{"formula": "Al4N2PAs", "sg": "I-42m", "xc": "HSE", "DOS near E_F (about ±0.4 eV) [states/eV per atom]": 0.110}
{"formula": "Ti₄NiAu", "sg": "P4/mmm, tetragonal", "xc": "PBEsol+SOC", "DOS near E_F (about ±0.2 eV) [states/eV per atom]": 0.710}
{"formula": "HgZn₂S₂Se", "sg": "Imm2, orthorhombic", "xc": "PET-OMat-S (machine-learned potential)", "remark": "without LO-TO splitting", "maximum zone-center phonon frequency (no LO-TO splitting) [cm⁻¹]": 286}
{"formula": "Cs2SrCdBi2", "sg": "P-4m2", "xc": "SevenNet-l3i5 (machine-learned potential)", "K_0 [GPa]": 9}
{"formula": "WMoSi", "sg": "Pmmn, orthorhombic", "xc": "PET-MAD-S 1.6 (machine-learned potential)", "cell volume per atom [Å³ per atom]": 15}
{"formula": "SrAuGa₃", "sg": "I4mm, tetragonal", "xc": "OFR2", "ΔH_f [eV atom⁻¹]": -0.6}
{"formula": "ScZnNiIn", "sg": "F-43m, cubic", "xc": "MACE-MPA-0 (machine-learned potential)", "Voigt–Reuss–Hill shear modulus [GPa]": 42.22, "Hill-averaged Young's modulus [GPa]": 110.6, "elastic constant C11 [GPa]": 124.3, "elastic constant C12 [GPa]": 82.72, "elastic constant C44 [GPa]": 67.62, "Poisson's ratio (Voigt–Reuss–Hill average)": 0.309}
{"formula": "PtSn₂S₃Se₃", "sg": "P3m1, trigonal", "xc": "rVV10", "cell volume per atom [Å³ per atom]": 23}
{"formula": "SiSSe", "sg": "Ima2", "xc": "HSE06+D3", "cell volume per atom [Å³ per atom]": 28}
{"formula": "InGa₃AlSb₅", "sg": "R3m, rhombohedral", "case": "biaxial ε_∥ = -2%, (0001) plane", "xc": "GGA-PBEsol", "cell volume per atom [Å³ per atom]": 29}
{"formula": "NbWVC₃", "sg": "Cm, monoclinic", "xc": "HSEsol", "calculated energy band gap [eV]": 0.0}
{"formula": "CuAgGa₂Se₂Te₂", "sg": "P1, triclinic", "xc": "r²SCAN", "directional harmonic mean hole mass ⟨1/m_h*⟩⁻¹ [mₑ]": 0.191}
{"formula": "orthorhombic Cu₂GeSe₃", "sg": "Imm2, orthorhombic", "case": "biaxial ε_∥ = +1%, (001) plane", "xc": "GGA-PBEsol", "lowest zone-center optical phonon frequency (negative if imaginary) [cm⁻¹]": 51.83}
{"formula": "PbRuTeO₆", "sg": "P312, trigonal", "case": "biaxial ε_∥ = -2%, (0001) plane", "xc": "HISS", "total magnetic moment per atom [μB per atom]": 0.2}
{"formula": "FeCo₄Ga₃", "sg": "P4/mmm, tetragonal", "xc": "MACE-MPA-0 (machine-learned potential)", "Voigt–Reuss–Hill shear modulus [GPa]": 88.41, "Hill-averaged Young's modulus [GPa]": 228.1, "elastic constant C11 [GPa]": 258.5, "elastic constant C12 [GPa]": 141.7, "elastic constant C13 [GPa]": 144.8, "elastic constant C33 [GPa]": 251.2}
{"formula": "HfNbO4", "sg": "I41md", "xc": "r²SCAN", "remark": "doubtful: two programs disagree under PBEsol", "crystal density [g cm⁻³]": 7.594}
{"formula": "TiNb5N6", "sg": "R32", "xc": "GGA-PBEsol", "cell volume per atom [Å³ per atom]": 10}
{"formula": "Hf₂AuNi", "sg": "Amm2, orthorhombic", "xc": "GGA-PBEsol", "lowest zone-center optical phonon frequency (negative if imaginary) [cm⁻¹]": 78.97}
{"formula": "Ba2AsI", "sg": "R-3m", "xc": "HSE", "calculated energy band gap [eV]": 1.9}
{"formula": "AgCuAl₂Te₄", "sg": "I-4, tetragonal", "xc": "r²SCAN", "crystal density [g cm⁻³]": 5.265, "nearest-neighbor distance averaged over all atoms [Å]": 2.632, "unit-cell parameter a [Å]": 6.188, "unit-cell edge length c [Å]": 12.12, "average nearest-neighbor distance at the 4-coordinate Al site [Å]": 2.640}
{"formula": "KB₂SbO₆", "sg": "R-3, rhombohedral", "xc": "SevenNet-l3i5 (machine-learned potential)", "lowest zone-center optical phonon frequency (negative if imaginary) [cm⁻¹]": 111.1}
{"formula": "Mg₂ZnSSe₂", "sg": "Cmc2₁, orthorhombic", "xc": "GGA-PBEsol", "lowest zone-center optical phonon frequency (negative if imaginary) [cm⁻¹]": 58.03, "direction-averaged optical dielectric constant": 5.200, "orientationally averaged refractive index in the long-wavelength limit": 2.280}
{"formula": "Sn₅CdSe₆", "sg": "C2/m, monoclinic", "xc": "HSE", "calculated minimum vertical band gap [eV]": 0.403}
{"formula": "LaInSi₂", "sg": "P-3m1, trigonal", "xc": "GGA-PBEsol", "lowest zone-center optical phonon frequency (negative if imaginary) [cm⁻¹]": 60.30}